Simulation summary

formula; space group; system; functional; remark; result
OH-terminated amorphous HfO2 (6.7 OH nm⁻²); -; "reaction O-H* + Ru(EtCp)2 → O-Ru(EtCp)* + EtCpH (Ru(EtCp)2 = bis(ethylcyclopentadienyl)ruthenium) at a full inhibitor layer of acetylacetone (enol) (bound by Hacac + OH* → C5H7O2* + H2O; 3.3 per nm²), less one molecule per cell,, supercell area of 1.19 nm²"; optB88-vdW//r2SCAN+rVV10; "not checked against measurements; one patch of a glass that a learned potential made"; reaction energy to the adsorbed products, relative to the separated reactants 1.35 eV
GaN; P63mc; wurtzite structure, in compression along [0001], other stresses relaxed; r²SCAN; -; "σ_true (compression positive) at compressive strain ε = 12% 33.2 GPa; σ_true (compression positive) at compressive strain ε = 12.8% 33.0 GPa; σ_true (compression positive) at compressive strain ε = 14% 33.1 GPa; σ_true (compression positive) at compressive strain ε = 16% 27.1 GPa"
indium gallium zinc oxide (InGaZnO4); P2/m, no. 10; F substituting for O, Ga and Zn ordered in rows, charge +1, Cs symmetry, atom: the defect's F, with 1 Zn and 3 In as neighbours; HSE06 at r2SCAN's lattice; -; highest single-atom vibrational wavenumber with all other atoms frozen 338 1/cm
the gas-phase dissociative ionization e⁻ + CF3CH=CF2 → CF2CHCF2 + F⁺ + 2 e⁻; -; parent molecule: 1,1,3,3,3-pentafluoropropene; CCSD(T)//ωB97X-D3(BJ); -; thermodynamic threshold (T = 0 K) 22.42 eV